DFT results

| crystal | symmetry | theory | result |
|---|---|---|---|
| Ca3Au2Sn2 | No. 12 | DFT-r2SCAN | formation energy -0.77 eV atom⁻¹ |
| Sc3CuSi2 | Pnma | DFT-r2SCAN | average QTAIM charge of Sc 1.51 e; average QTAIM charge of Cu -1.08 e; average QTAIM charge of Si -1.72 e |
| MgNiPuO6 | C2/c | r2SCAN+U | computed smallest direct gap 1.01 eV; bandgap calculated with spin–orbit coupling (SOC) 0.92 eV |
| Zr3Cu4Sn4 | No. 71 | DFT-r2SCAN | 4d-projected local density of states at the Fermi level per eV per zirconium atom 1.31; 3d-projected local density of states at the Fermi level per eV per copper atom 0.084; 5s-projected local density of states at the Fermi level per eV per tin atom 0.016; 5p-projected local density of states at the Fermi level per eV per tin atom 0.13 |